Simulation summary

Within HSE06, GeSiO4 in Cc (remark: doubtful: it includes the strain energy of another functional's geometry) is found to have an energy relative to the Cm order with 75% unlike pairs of -3.678 meV/atom. TaNbCN in Cm (Cm order with 62% unlike pairs) was studied in PW91 (remark: doubtful: it includes the strain energy of another functional's geometry), where its energy relative to the Cm order with 75% unlike pairs equals -0.682 meV/atom.